Simulation summary

compound & case & method & remark & peak position of the electron-impact ionization cross section [eV] \\
\hline
gaseous BMe(OH)2 & name: dihydroxy(methyl)borane & binary-encounter-Bethe (BEB) theory on G0W0 levels//ωB97X-D3(BJ) & not checked against measurements & 85 \\
gaseous Ge(allyl)2 & name: bis(allyl)germanium & binary-encounter-Bethe (BEB) theory on G0W0 levels//ωB97X-D3(BJ) & not checked against measurements & 66 \\
gaseous Se(OH)2 & name: dihydroxoselenium & binary-encounter-Bethe (BEB) theory on G0W0 levels//ωB97X-D3(BJ) & not checked against measurements & 78 \\
gaseous SiF(OMe) & name: fluoro(methoxo)silicon & binary-encounter-Bethe (BEB) theory on G0W0 levels//ωB97X-D3(BJ) & not checked against measurements & 84 \\
gaseous SiF3(OMe) & name: trifluoro(methoxy)silane & binary-encounter-Bethe (BEB) theory on G0W0 levels//ωB97X-D3(BJ) & not checked against measurements & 103 \\
gaseous GaH2(NMe3) & name: dihydrido(trimethylamine)gallium & binary-encounter-Bethe (BEB) theory on G0W0 levels//ωB97X-D3(BJ) & not checked against measurements & 72 \\
gaseous AlMe(nBu) & name: butyl(methyl)aluminium & binary-encounter-Bethe (BEB) theory on G0W0 levels//ωB97X-D3(BJ) & not checked against measurements & 66 \\
gaseous SiMe(NCO) & name: (isocyanato)(methyl)silicon & binary-encounter-Bethe (BEB) theory on G0W0 levels//ωB97X-D3(BJ) & not checked against measurements & 74 \\
gaseous InCl2(NMe3) & name: dichloro(trimethylamine)indium & binary-encounter-Bethe (BEB) theory on G0W0 levels//ωB97X-D3(BJ) & not checked against measurements & 72 \\
gaseous BH2(NMe3) & name: dihydrido(trimethylamine)boron & binary-encounter-Bethe (BEB) theory on G0W0 levels//ωB97X-D3(BJ) & not checked against measurements & 69 \\
gaseous Zn(OH)(acac) & name: (acetylacetonato)(hydroxo)zinc & binary-encounter-Bethe (BEB) theory on G0W0 levels//ωB97X-D3(BJ) & not checked against measurements & 92 \\
gaseous CH2=CF & name: 1-fluorovinyl radical & binary-encounter-Bethe (BEB) theory on G0W0 levels//ωB97X-D3(BJ) & not checked against measurements & 88 \\